Crystal & Case & Method & Remark & Closest C-N separation at the solute atom [Å] & Bader charge on the C solute atom [e] & Carbon solute atomic volume from Voronoi analysis [Å3] \\
\hline
C occupying Si sites at the coincidence-lattice interface of tetragonal MoSi2(110) against N-terminated TiN(111) & most stable site, one solute atom per 0.71 nm², matched at 4:9 surface cells, rotated by 0.1°, TiN strained by 0.9% and 0.6% & DFT (r2SCAN) & an idealized interface, with no sites tried inside the TiN & 1.24 & 0.49 & 13.4 \\
C_Si substitutional defect at the coincidence-site interface of tetragonal-phase MoSi2(110) and N-terminated WC-structured TaN(0001) & most stable site, one solute atom per 0.71 nm², matched at 4:9 surface cells, rotated by 0.1°, TaN strained by 2.8% and 2.5% & DFT (r2SCAN) & an idealized interface, with no sites tried inside the TaN & 1.25 & 0.43 & 14.6 \\